Sr5CaSe6 (C2/m), at 300 K; r2SCAN+rVV10; 3rd-order/2nd-order force ratio in percent for thermal displacements with classical statistics: 18; Γ_4ph as a percentage of Γ_total for heat-carrying phonons: 12
Pb2Ti3O8 (C2/m); r2SCAN+rVV10 and r2SCAN; dimensionless Fröhlich coupling strength for electrons: 2.88; e⁻ polaron binding energy: 202 meV; e⁻ polaron eff. mass: 3.0 m0; Fröhlich polaron coupling constant for holes: 1.92; hole polaron stabilization energy: 136 meV; hole polaron effective mass: 1.0 m0
M′-O4SmTa, at 300 K; r²SCAN; κ_lat (a axis): 8.1 W/mK; LTC along the b-axis: 5.8 W/mK; c-axis lattice thermal conductivity: 8.2 W/mK
AgCuPtO4 (C2/m), at 300 K; r²SCAN; lattice thermal conductivity κL of an individual 100 nm crystallite along the a axis: 3.1 W/mK; lattice thermal conductivity along the b axis within a single 100 nm grain: 6.3 W/mK; κL along c in a single 100 nm grain: 2.9 W/mK
ordered Cd0.5Zn0.5SnAs2 (#82), p-type transport; r2SCAN + spin-orbit coupling (remark: The undoped crystal's own electrons and holes change the coefficient by 10 μV/K or more up to 10¹⁸ per cm³ at 300 K, up to 10¹⁹ at 600 K and up to 10²⁰ at 900 K, and the second set's often at heavier doping and lower temperature too. Those values, of which some even have their sign reversed, hang on the gap, and on giving electrons and holes the same relaxation time. r2SCAN usually makes a gap too narrow. HSE06 gives these bands a gap of 0.45 eV); Seebeck coefficient S at T = 900 K and doping concentration 1e+18 cm⁻³: -54 μV/K; Seebeck coefficient S at T = 900 K and doping concentration 1e+19 cm⁻³: 112 μV/K; Seebeck coefficient S at T = 900 K and doping concentration 1e+20 cm⁻³: 242 μV/K; Seebeck coefficient S at T = 900 K and doping concentration 1e+21 cm⁻³: 108 μV/K
RbLiS (P4/nmm), holes; HSE06 + spin-orbit coupling; Seebeck coefficient S at room temperature and doping concentration 1e+18 cm⁻³: 591 μV/K; Seebeck coefficient S at room temperature and doping concentration 1e+19 cm⁻³: 396 μV/K; Seebeck coefficient S at room temperature and doping concentration 1e+20 cm⁻³: 222 μV/K; Seebeck coefficient S at room temperature and doping concentration 1e+21 cm⁻³: 105 μV/K
La3NOSe2 (#12), electron transport; HSE06 + spin-orbit coupling; maximum power factor per unit relaxation time (PF/τ) at room temperature: 6.4 ×10¹⁰ W/(m K² s); maximum power factor per unit relaxation time (PF/τ) at 600 K: 19 ×10¹⁰ W/(m K² s); maximum power factor per unit relaxation time (PF/τ) at 900 K: 31 ×10¹⁰ W/(m K² s)
As2SSe2 (#12), electron transport; HSE06 + spin-orbit coupling; maximum PF/τ at room temperature with a Seebeck coefficient of at least 100 μV/K in magnitude: 5.4 ×10¹⁰ W/(m K² s)
Rb2In3 (I4/mmm); r²SCAN; √⟨u²⟩ per Cartesian component for Rb at 298 K: 0.215 Å; √⟨u²⟩ per Cartesian component for In at 298 K: 0.182 Å
barium gold selenide BaAuSe3 (#11); HSE06 + spin-orbit coupling; Seebeck coefficient α at room temperature without doping: -2 μV/K; Seebeck coefficient α at 600 K without doping: -1 μV/K; Seebeck coefficient α at 900 K without doping: -1 μV/K
BaMo2O4(PO4)2 (P21/c), holes; HSE06 + spin-orbit coupling (remark: The holes are so heavy that they may hop rather than move in bands, which the calculation assumes); maximum power factor per unit relaxation time (PF/τ) at room temperature: 9.0 ×10¹⁰ W/(m K² s); maximum power factor per unit relaxation time (PF/τ) at 600 K: 10 ×10¹⁰ W/(m K² s); maximum power factor per unit relaxation time (PF/τ) at 900 K: 11 ×10¹⁰ W/(m K² s)
Cs2F4OTi (#63); r²SCAN; root mean square displacement (RMSD) of Cs along the crystallographic a axis at 298 K: 0.140 Å; rms displacement u_rms of Cs along [010] at T = 298 K: 0.157 Å; 298 K rms displacement ⟨u_c²⟩^(1/2) of cesium atoms: 0.149 Å; root mean square displacement (RMSD) of Ti along the crystallographic a axis at 298 K: 0.115 Å; rms displacement u_rms of Ti along [010] at T = 298 K: 0.130 Å; 298 K rms displacement ⟨u_c²⟩^(1/2) of titanium atoms: 0.127 Å
sellaite (F2Mg); r²SCAN; temperature coefficient of the band gap at room temperature: -1.26 meV/K; ΔEg(ZPR): -893 meV; ΔEg at room temperature relative to the static-lattice gap: -1071 meV; ΔEg (0 K → 300 K): -178 meV; average high-frequency dielectric constant ε∞: 2.00; vs experiment: electronic permittivity = 1.9 (rutile)
potassium lead fluoride K4PbF6 (#167); r²SCAN (remark: has imaginary modes; without LO-TO splitting); highest optical phonon frequency at Γ: 366 1/cm
B3O9RbZn4 (#13), electron transport; HSE06 + spin-orbit coupling; maximum power factor per unit relaxation time (PF/τ) at room temperature: 2.9 ×10¹⁰ W/(m K² s); maximum power factor per unit relaxation time (PF/τ) at 600 K: 8.2 ×10¹⁰ W/(m K² s); maximum power factor per unit relaxation time (PF/τ) at 900 K: 14 ×10¹⁰ W/(m K² s)
tantalum ruthenium arsenide TaRuAs (#216); r²SCAN; optical permittivity ε_opt: 18.0; phonon contribution to the static permittivity: 11.0; refraction index: 4.24; double refraction: 0.000; normal-incidence reflectance below the band gap: 0.382; optical polarizability: 10.6 Å³ per formula unit